[SevenNet-0 (machine-learned potential)] SnMg2F6 in P-62m: average volume per atom = 14.0 Å^3/atom
[r2SCAN meta-GGA] BiCuS in P1, #1: average volume per atom = 23.9 Å^3/atom
[rVV10] Pb4Cd2O4BrCl3 in P1: average volume per atom = 22.6 Å^3/atom
[PET-MAD-S 1.6 (machine-learned potential)] Pb2Ca in R-3m, #166: average volume per atom = 34.3 Å^3/atom